Calculated properties

Calculations on Sb diffusion along the Σ5 (310)[001] symmetric tilt grain boundary in fcc Rh with DFT (PBEsol) (remark: the same calculation in r2SCAN missed its lab check) yield an energy penalty for substitutional occupancy by Sb relative to its most stable state there of 0.00 eV, a ΔE(Sb_Rh–V_Rh) vs. the lowest-energy Sb configuration there of 0.84 eV and an E(Sb interstitial or interstitialcy) − E(most stable Sb state there) of 1.17 eV.

With RPBE, we obtain for Sb diffusion along the (11-22)[1-100] symmetric tilt grain boundary in hcp Ru (remark: the same calculation in r2SCAN missed its lab check) an energy penalty for substitutional occupancy by Sb relative to its most stable state there of 0.00 eV and a ΔE(Sb_Ru–V_Ru) vs. the lowest-energy Sb configuration there of 1.60 eV.